Simulation summary

| formula | symmetry | theory | result |
|---|---|---|---|
| Fe9Rh3B4 | Pm | r²SCAN | states at the Fermi level per eV per atom of its element (Fe 3d) 0.56; states at the Fermi level per eV per atom of its element (Rh 4d) 0.54; states at the Fermi level per eV per atom of its element (B 2p) 0.14 |
| Sr₂Ca₃LaTe₆ | C2/m | r2SCAN+rVV10 | states at the Fermi level per eV per atom of its element (Sr 4d) 0.24; states at the Fermi level per eV per atom of its element (Ca 3d) 0.23; states at the Fermi level per eV per atom of its element (La 5d) 1.27; states at the Fermi level per eV per atom of its element (La 4f) 0.13; states at the Fermi level per eV per atom of its element (Te 5s) 0.001; states at the Fermi level per eV per atom of its element (Te 5p) 0.032 |
| La₈In | C2/m | r²SCAN | states at the Fermi level per eV per atom of its element (La 5d) 1.16; states at the Fermi level per eV per atom of its element (La 4f) 0.13; states at the Fermi level per eV per atom of its element (In 5s) 0.022; states at the Fermi level per eV per atom of its element (In 5p) 0.34 |
| Sc₄SnGeN | Cmcm | r²SCAN | states at the Fermi level per eV per atom of its element (Sc 3d) 1.10; states at the Fermi level per eV per atom of its element (Sn 5s) 0.008; states at the Fermi level per eV per atom of its element (Sn 5p) 0.11; states at the Fermi level per eV per atom of its element (Ge 4s) 0.008; states at the Fermi level per eV per atom of its element (Ge 4p) 0.11; states at the Fermi level per eV per atom of its element (N 2p) 0.046 |
| Zr₅Si₃B | P6₃/mcm | r²SCAN | states at the Fermi level per eV per atom of its element (Zr 4d) 0.88; states at the Fermi level per eV per atom of its element (Si 3p) 0.15; states at the Fermi level per eV per atom of its element (B 2p) 0.30 |
| Pd₂PtAg₂Au₂ | C2/m | r²SCAN | states at the Fermi level per eV per atom of its element (Pd 4d) 0.62; states at the Fermi level per eV per atom of its element (Pt 5d) 0.94; states at the Fermi level per eV per atom of its element (Ag 4d) 0.051; states at the Fermi level per eV per atom of its element (Au 5d) 0.070 |
| Bi₇Sb | Cm | r2SCAN+rVV10 | states at the Fermi level per eV per atom of its element (Bi 6s) 0.009; states at the Fermi level per eV per atom of its element (Bi 6p) 0.056; states at the Fermi level per eV per atom of its element (Sb 5s) 0.008; states at the Fermi level per eV per atom of its element (Sb 5p) 0.057 |
| BaCa2Au2 | I4/mmm | r²SCAN | states at the Fermi level per eV per atom of its element (Ba 5d) 0.74; states at the Fermi level per eV per atom of its element (Ca 3d) 0.43; states at the Fermi level per eV per atom of its element (Au 5d) 0.045 |
| TiPd | P4/mmm | r²SCAN | states at the Fermi level per eV per atom of its element (Ti 3d) 1.17; states at the Fermi level per eV per atom of its element (Pd 4d) 0.25 |
| Ni12SnGe3 | P4/mmm | r²SCAN | states at the Fermi level per eV per atom of its element (Ni 3d) 0.56; states at the Fermi level per eV per atom of its element (Sn 5s) 0.001; states at the Fermi level per eV per atom of its element (Sn 5p) 0.067; states at the Fermi level per eV per atom of its element (Ge 4s) 0.00; states at the Fermi level per eV per atom of its element (Ge 4p) 0.065 |
| ordered LaSb₀.₂₅P₀.₇₅ | Pmmm | r2SCAN+rVV10 | states at the Fermi level per eV per atom of its element (La 5d) 0.027; states at the Fermi level per eV per atom of its element (La 4f) 0.009; states at the Fermi level per eV per atom of its element (Sb 5s) 0.00; states at the Fermi level per eV per atom of its element (Sb 5p) 0.075; states at the Fermi level per eV per atom of its element (P 3p) 0.030 |
| Ce₄Rh₁₂Si | Im3̄m | r²SCAN | states at the Fermi level per eV per atom of its element (Ce 5d) 0.36; states at the Fermi level per eV per atom of its element (Ce 4f) 0.47; states at the Fermi level per eV per atom of its element (Rh 4d) 0.94; states at the Fermi level per eV per atom of its element (Si 3p) 0.15 |